Simulation summary

We ran HISS on Zn3Cd2STe4 (No. 160) and found that its calculated direct gap Eg,dir is 1.369 eV and its directional harmonic mean hole mass ⟨1/mh*⟩⁻¹ is 0.294 m₀.